* bare TiN(100), reaction [C4H9S]* + GaCl3 → Cl* + [C4H9S]GaCl2 at a full inhibitor layer of butanethiol (bound by BuSH → C4H9S* + ½ H2; 5.6 per nm²), less one molecule per cell,, 1.78 nm² cell: optB88-vdW//r²SCAN+rVV10 (remark: not checked against measurements; in the adsorbed product the ligand only bridges to the surface; the reference layer relaxed to a lower form) E(adsorbed products) − E(separated reactants) -1.20 eV
* W(110) (clean surface), reaction Hf(NMe2)4 → C8H23HfN4* + H* (by C-H scission; Hf(NMe2)4 = tetrakis(dimethylamido)hafnium) at a full inhibitor layer of tris(dimethylamino)(methyl)silane (bound by SiMe(NMe2)3 → SiC5H15N2* + C2H6N*; 1.3 per nm²), less one molecule per cell,, 1.48 nm² periodic slab, gas held at 10 Pa: transition-state theory on r²SCAN+rVV10 (remark: not checked against measurements; with estimated vibrations) base-10 logarithm of the per-site net rate in s⁻¹ at 150 °C, assuming no competing reactions 4.1, base-10 logarithm of the per-site net rate in s⁻¹ at 250 °C, assuming no competing reactions 4.1, base-10 logarithm of the per-site net rate in s⁻¹ at 350 °C, assuming no competing reactions 4.0
* amorphous SiO2 with 4.1 OH per nm², reaction O-[C3H9Si]* + Si(NCO)4 → O-Si(NCO)3* + [C3H9Si]NCO at a full inhibitor layer of (dimethylamino)trimethylsilane (bound by SiMe3(NMe2) + H* → SiC3H9* + C2H7N; 2.8 per nm²), 1.45 nm² cell, gas at 10 Pa: transition-state theory on r²SCAN+rVV10 (remark: not checked against measurements; an unconfirmed saddle; one patch of a glass that a learned potential made; the separated products may be too high; the slab has a lower form; with estimated vibrations) base-10 logarithm of the per-site net rate in s⁻¹ at 150 °C, assuming no competing reactions -24.5, base-10 logarithm of the per-site net rate in s⁻¹ at 250 °C, assuming no competing reactions -20.5, base-10 logarithm of the per-site net rate in s⁻¹ at 350 °C, assuming no competing reactions -17.8
* amorphous HfO2 with 6.7×10¹⁴ OH/cm², reaction [C6H6N]* + HfCpCl3 → Cl* + [C6H6N]Hf(C5H5)Cl2 (HfCpCl3 = trichloro(cyclopentadienyl)hafnium) at a full inhibitor layer of aniline (bound by aniline + OH* → C6H6N* + H2O; 4.2 per nm²), less one molecule per cell,, 1.19 nm² periodic slab, gas held at 10 Pa: transition-state theory on HSE06-D3(BJ)//r²SCAN+rVV10 (remark: not checked against measurements; from a constrained structure, not a true saddle; one patch of a glass that a learned potential made; with estimated vibrations) base-10 logarithm of the per-site net rate in s⁻¹ at 150 °C, assuming no competing reactions -2.6, base-10 logarithm of the per-site net rate in s⁻¹ at 250 °C, assuming no competing reactions -2.5, base-10 logarithm of the per-site net rate in s⁻¹ at 350 °C, assuming no competing reactions -2.4
* amorphous Al2O3 with 7.2×10¹⁴ OH/cm², reaction O-H* + Si3H8 → O-SiH(SiH3)2* + H2, surface cell area 1.11 nm²: optB88-vdW//r²SCAN+rVV10 (remark: r2SCAN+rVV10 missed its lab check on barriers; a higher saddle may lie on the way; an unconfirmed saddle; includes a surface proton's move; one patch of a glass that a learned potential made; other bonds change too; the slab has a lower form) surface reaction barrier starting from the adsorbed state 1.25 eV
* Ru(0001), with a full layer of H in fcc hollows, reaction RuCp2 → C10H9Ru* + H* (by C-H scission; RuCp2 = bis(cyclopentadienyl)ruthenium), 1.01 nm² cell: RPBE//r²SCAN+rVV10 (remark: r2SCAN+rVV10 missed its lab check on barriers) surface reaction barrier starting from the adsorbed state 2.13 eV, E_TS relative to the separated reactants 2.38 eV
* Cu(111) (clean surface), reaction Ru(acac)3 → C15H20O6Ru* + H* (by C-H scission; Ru(acac)3 = tris(acetylacetonato)ruthenium), 1.48 nm² periodic slab, gas held at 10 Pa: transition-state theory on rev-vdW-DF2//r²SCAN+rVV10 (remark: this method missed its lab check on sticking probabilities; a lower, reacted state exists; with estimated vibrations) Arrhenius parameter E_a for the rate constant from the adsorbed state at 250 °C 0.78 eV, log10 of the forward rate constant from the adsorbed state (s⁻¹) at 250 °C 5.2, log10(k_rev/s⁻¹) at 250 °C 3.1, log10 of the reaction probability at 250 °C -11.0
* amorphous MoO3, OH coverage 4.1 nm⁻² (native MoOx model), reaction [C2H5O]* + Ru(tmm)(CO)3 → [C2H5O]Ru(tmm)(CO)2* + CO (Ru(tmm)(CO)3 = tricarbonyl(trimethylenemethane)ruthenium) at a full inhibitor layer of ethanol (bound by EtOH + OH* → C2H5O* + H2O; 3.4 per nm²), surface cell area 1.46 nm²: r²SCAN+rVV10 (remark: not checked against measurements; one patch of a glass that a learned potential made) reaction energy from the separated reactants to the separated products 1.30 eV
* bare Mo(110), reaction MoO2Cl2 → MoO2Cl* + Cl* at a full inhibitor layer of pyridine (bound by pyridine → C5H4N* + ½ H2; 4.6 per nm²), 1.54 nm² cell, gas at 10 Pa: transition-state theory on rev-vdW-DF2//r²SCAN+rVV10 (remark: not checked against measurements; the adsorbed precursor is ionized, so this holds only at about one per cell; the product can fall back, so it assumes a further step that takes 1 s; with estimated vibrations) base-10 logarithm of the per-site net rate in s⁻¹ at 250 °C, assuming no competing reactions -8.3, base-10 logarithm of the per-site net rate in s⁻¹ at 400 °C, assuming no competing reactions -9.7, base-10 logarithm of the per-site net rate in s⁻¹ at 550 °C, assuming no competing reactions -10.5
* a-Si3N4 slab terminated by NH2 (4.3 nm⁻²) and NH (4.3 nm⁻²), reaction N-H* + HfCp(NMe2)3 → N-Hf(NMe2)3* + CpH (HfCp(NMe2)3 = (cyclopentadienyl)tris(dimethylamido)hafnium), 1.16 nm² periodic slab, gas held at 10 Pa: transition-state theory on optB88-vdW//r²SCAN+rVV10 (remark: r2SCAN+rVV10 missed its lab check on sticking probabilities; a lower, reacted state exists; crowded by its periodic images; its edge-sharing tetrahedra may be unusually reactive; one patch of a glass that a learned potential made; the slab has a lower form; with estimated vibrations) log10 of the forward rate constant from the adsorbed state (s⁻¹) at 250 °C 0.0
* hydroxylated monoclinic ZrO2(-111), with 4.5 bridging OH per nm², carrying the product of O-H* + Mo(NtBu)2(NMe2)2 → O-Mo(NtBu)2(NMe2)* + HNMe2, reaction Mo(NtBu)2(NMe2)* + H2 → MoH(NtBu)2* + HNMe2, 1.33 nm² periodic slab, gas held at 10 Pa: transition-state theory on rev-vdW-DF2//r²SCAN+rVV10 (remark: not checked against measurements) base-10 logarithm of the per-site net rate in s⁻¹ at 150 °C, assuming no competing reactions -16.9, base-10 logarithm of the per-site net rate in s⁻¹ at 250 °C, assuming no competing reactions -13.2, base-10 logarithm of the per-site net rate in s⁻¹ at 350 °C, assuming no competing reactions -10.6, base-10 logarithm of the per-site net rate in s⁻¹ at 450 °C, assuming no competing reactions -8.8